First-principles data

## tetragonal SnCaCs2Cl6 (No. 75)
r2SCAN+rVV10 results
net magnetic moment: 0.00 μB/atom

## hexagonal Cu3Mn (No. 194)
r2SCAN results
net magnetic moment: 0.00 μB/atom